formula & system & functional & remark & result \\
\hline
atomic iodine on the nickel/silicon-terminated NiSi(111) surface precovered with chlorine at 6.9 atoms/nm² & A = 1.16 nm² & rev-vdW-DF2 & - & shortest I–Si bond length between adsorbate and surface 2.62 angstrom; shortest I–Ni bond length between adsorbate and surface 2.63 angstrom \\
atomically adsorbed iodine on Cl-covered NiSi$_2$(111) (Si-terminated, initial Cl coverage 7.8 per nm²) & A = 1.15 nm² & rev-vdW-DF2 & the surface itself rearranges; the layer rearranges into a higher form than its reference, and a lower one may exist & shortest I–Si bond length between adsorbate and surface 2.47 angstrom \\